L10 AuAg (P4/mmm), (100)-plane biaxial strain: -0.5%
functional: EAM (force field)
minimum optical phonon frequency ω_min at the Γ point (imaginary modes negative): 100.1 1/cm

chalcopyrite CuBS2, (001)-plane biaxial strain: +2.4%
functional: PBEsol
minimum optical phonon frequency ω_min at the Γ point (imaginary modes negative): 89.72 1/cm
mean electronic dielectric constant ε∞: 8.492
directionally averaged long-wavelength refractive index: 2.914

PtSe2 (platinum diselenide), freestanding sheet
functional: PW91
minimum optical phonon frequency ω_min at the Γ point (imaginary modes negative): 169.1 1/cm

IrRhAl2 (P4/mmm), (001)-plane biaxial strain: -1%
functional: PET-OMat-S (machine-learned potential)
minimum optical phonon frequency ω_min at the Γ point (imaginary modes negative): 118.8 1/cm

ordered Si0.625Ge0.375 (P-43m), -1.5% [110] uniaxial strain
functional: PBEsol
minimum optical phonon frequency ω_min at the Γ point (imaginary modes negative): 90.53 1/cm

ZnSiO3 (zinc metasilicate) (Pmn21)
functional: SevenNet-l3i5 (machine-learned potential)
minimum optical phonon frequency ω_min at the Γ point (imaginary modes negative): -53.94 1/cm

WS2 (tungsten disulfide), freestanding sheet
functional: PBEsol
minimum optical phonon frequency ω_min at the Γ point (imaginary modes negative): 295.5 1/cm

Ga2S3 (R-3c)
functional: PET-MAD-S 1.6 (machine-learned potential)
minimum optical phonon frequency ω_min at the Γ point (imaginary modes negative): 70.46 1/cm

Ce2ZrSe6 (P-3m1)
functional: SevenNet-0 (machine-learned potential)
remark: doubtful: it relaxed to a cell whose proportions differ from the given one's by over 8%
minimum optical phonon frequency ω_min at the Γ point (imaginary modes negative): 41.74 1/cm

Pb2Cd2SnTe5 (R3m)
functional: PET-OMat-S (machine-learned potential)
minimum optical phonon frequency ω_min at the Γ point (imaginary modes negative): -25.25 1/cm

MoAlN (P4/nmm)
functional: PET-MAD-S 1.6 (machine-learned potential)
minimum optical phonon frequency ω_min at the Γ point (imaginary modes negative): 79.91 1/cm

α-nickel(II) sulfide
functional: r2SCAN
minimum optical phonon frequency ω_min at the Γ point (imaginary modes negative): 96.95 1/cm

stannite Cu2HgSiTe4, under biaxial strain of -3.6% in the (001) plane, other dimensions fixed
functional: MACE-MPA-0 (machine-learned potential)
minimum optical phonon frequency ω_min at the Γ point (imaginary modes negative): 33.54 1/cm

wurtzite indium nitride (P63mc)
functional: PBE+D3
minimum optical phonon frequency ω_min at the Γ point (imaginary modes negative): 81.89 1/cm

CdHgZnSe3 (P3m1)
functional: PBE
minimum optical phonon frequency ω_min at the Γ point (imaginary modes negative): 23.51 1/cm

rock-salt titanium carbide, (001)-plane biaxial strain: -0.75%
functional: MEAM (force field)
minimum optical phonon frequency ω_min at the Γ point (imaginary modes negative): 674.0 1/cm

GaAlNP (P3m1), (0001)-plane biaxial strain: -2%
functional: LDA
minimum optical phonon frequency ω_min at the Γ point (imaginary modes negative): 64.82 1/cm

YAgOSe (I41md)
functional: MACE-MPA-0+D3(BJ) (machine-learned potential)
minimum optical phonon frequency ω_min at the Γ point (imaginary modes negative): -199.7 1/cm

Mn2CoNi (P4/mmm)
functional: MEAM (force field)
remark: doubtful: it relaxed to a cell whose proportions differ from the given one's by over 8%
minimum optical phonon frequency ω_min at the Γ point (imaginary modes negative): 175.4 1/cm

TaAs (tantalum arsenide) (P-6m2), (0001)-plane biaxial strain: +3%
functional: optB88-vdW
minimum optical phonon frequency ω_min at the Γ point (imaginary modes negative): 224.2 1/cm

SnMoS2Se2 (P-6m2)
functional: LDA
minimum optical phonon frequency ω_min at the Γ point (imaginary modes negative): 35.12 1/cm

VNF (Cmmm)
functional: MACE-MPA-0 (machine-learned potential)
remark: not the ground state
minimum optical phonon frequency ω_min at the Γ point (imaginary modes negative): -263.8 1/cm

HfPd2 (I4/mmm), (001)-plane biaxial strain: +0.8%
functional: PBE
minimum optical phonon frequency ω_min at the Γ point (imaginary modes negative): 125.6 1/cm

hexagonal delafossite copper scandium oxide
functional: PBEsol
minimum optical phonon frequency ω_min at the Γ point (imaginary modes negative): 51.95 1/cm
mean electronic dielectric constant ε∞: 6.048
directionally averaged long-wavelength refractive index: 2.459
refractive index difference ne − no: -0.163